compound, case, method, remark, result
gaseous MeSO3H, name: methanesulfonic acid, G0W0@ωB97X-D3(BJ)//ωB97X-D3(BJ), -, "binding energy of occupied level 1, counted from the highest, with levels of like energy grouped 11.9 eV; binding energy of occupied level 2, counted from the highest, with levels of like energy grouped 12.4 eV; binding energy of occupied level 3, counted from the highest, with levels of like energy grouped 13.1 eV; binding energy of occupied level 4, counted from the highest, with levels of like energy grouped 14.0 eV; binding energy of occupied level 5, counted from the highest, with levels of like energy grouped 15.4 eV; binding energy of occupied level 6, counted from the highest, with levels of like energy grouped 15.9 eV"
"thermal ALD, Ni(CH2CHCH2)Cp/H2O2, Ni on Ni(111)", "doses: 10 Pa for 2 s then 100 Pa for 10 s, with 5 s purges", a mean-field microkinetic model on r2SCAN+rVV10//rev-vdW-DF2 (worse than guessing on published processes), "this model missed its lab check; the model has no sink for the precursor's carbon, so any that stays limits growth; self-limited growth", net Ni growth per cycle at 300 °C 2.8 atoms/nm²; net Ni growth per cycle at 400 °C 3.0 atoms/nm²